Calculated properties

crystal & symmetry & case & functional & energy ħω of the lower of the two H modes transverse to the diffusion path (frozen lattice) [meV] & higher H vibrational frequency ħω normal to the jump path in a rigid host lattice [meV] \\
\hline
Ti$_2$AlN & P6$_3$/mmc & diffusion of interstitial hydrogen, highest saddle point along the three-dimensional migration path, H with 1 N in its first coordination shell & r²SCAN & 247 & 308 \\